{"compound": "near-interfacial H_i defect in an a-HfO2/a-In3GaZn2O8 stack", "system": "z = 1.7 Å into a-HfO2 (z = 0 at interface 1), nearest bonded atoms 1 O at q = +1, 1 In and 1 Zn at q = -1", "method": "HISS", "remark": "one site in one model; one charge is only metastable; its depth differs with its charge; the same calculation in HSE06 missed its lab check", "(+1/-1) charge transition level above the a-In3GaZn2O8 VBM [eV]": 3.63}
{"compound": "an O vacancy with added N near the interface of amorphous Al2O3 on amorphous In3GaZn2O8", "system": "6.7 Å into the amorphous In3GaZn2O8 from interface 2", "method": "DFT-r2SCAN", "remark": "one site in one model; the glass itself may hold the carrier; includes a wider rearrangement of the stack; the same calculation in HSE06 missed its lab check", "(+1/-1) charge transition level above the a-In3GaZn2O8 VBM [eV]": 1.04}